Calculated properties

crystal; symmetry; case; theory; calculated bandgap [eV]
Pb2CdSn2S5; R-3m; -1.5% biaxial strain in the (0001) plane; HSE06; 0.37